DFT results

Compound; System; Theory; Remark; Result
second intermediate in the aqueous cleavage of the Si-O bond of Si(OSi(OH)3)2(OH)-OSi(OH)3 (a cluster model of SiO2) by acid hydrolysis with H3O⁺; "3 further explicit waters, etchant at 1 mol/L, associative path; at this point: adduct"; B3LYP-D4/C-PCM; -; length of the Si–O bond to the leaving group 1.989 Å
GaN (gallium(III) nitride); substitutional B impurity at the Ga site, electrically neutral; HSE06 (partly with r2SCAN force constants) + T-matrix; "not checked against measurements; from a small supercell, whose images affect the defect strongly"; resonant frequency of phonon–defect scattering 7.7 THz
near-interface regular Al–O bond, a-ZrO2 on a-Al2O3; 1.0 Å into the amorphous Al2O3 from interface 1, total charge 0, reaction: Al-O + H2 → Al-H + H-O; r2SCAN + transition-state theory with a kT/h prefactor; "one path at one site in one model; not checked against measurements"; "log10 of the ZPE-corrected forward rate constant in s⁻¹ at 125 °C 9.3; log10 of the ZPE-corrected forward rate constant in s⁻¹ at 400 °C 11.0; log10 k_r (s⁻¹, ZPE-corrected, T = 125 °C) 10.0; log10 k_r (s⁻¹, ZPE-corrected, T = 400 °C) 11.4"
SiH2N(CH3)2 adsorbate on CoSi2(111), Si-terminated; -; rev-vdW-DF2; this method missed its lab check; formation energy relative to CH4(g), NH3(g), SiH4(g) and H2(g) -0.14 eV
F-terminated Si0.5Ge0.5(100)-(2×1) surface with one F per dimer atom; "etch step F2(g) → F (on a further Ge) + F (on its neighbour Ge and a further Ge), with the surface's Ge-Ge parted (the first reaction of F2 near the Si-Ge back bond of (*Ge)(*Si)SiF2; once the site has reacted with 1 F2), Si site starting with two Si–F bonds (1.59, 1.59 Å), one Si–Si bond (2.34 Å) and one Si–Ge bond (2.38 Å), 1.22 nm² periodic cell"; r2SCAN+rVV10; one random arrangement of the alloy; "ZPE correction to the adsorption energy before reaction 0.03 eV; zero-point contribution to the reaction energy, referenced to the separated reactants and taken to the product 0.04 eV"
amorphous InGaZnO4 cooled from the melt at 3 K/ps; "H atom (neighbours Zn at 1.60 Å (which has 3 O), In at 1.96 Å (4 O); nearest O at 2.30 and 2.53 Å) at an O vacancy holding one H (charge -1; as H on metal; the missing O was bonded to 2 In and 1 Zn; nearest metals In at 1.8 Å, In at 1.8 Å, Zn at 2.0 Å, Ga at 3.0 Å and Ga at 3.4 Å)"; LAK on r2SCAN geometries; "such values missed their lab check, which had only other elements; a learned potential made the glass; metals trap two of the electrons, and in HSE06 such forms are almost never as stable as charge +1"; "NQCC C_Q for ²H 0.067 MHz; quadrupolar asymmetry 0.33"
the gas-phase dissociative electron attachment e⁻ + V(OH) → V + OH⁻; -; B2GP-PLYP-D3(BJ)//ωB97X-D3(BJ); "not checked against measurements; a ground state's spin is unsure"; 0 K thermochemical threshold energy 2.51 eV
clean molybdenum (110) surface; ordered monolayer of the amine C6H7N (R-NH2 → RNH2*, R = phenyl), grafting density 4.09 molecules/nm², 2 per simulation cell; optB88-vdW on rev-vdW-DF2 geometries; "this kind of calculation missed its lab check; such changes were mostly too negative; noisy by about 0.05 eV"; overlayer-induced change in work function ΔW -1.85 eV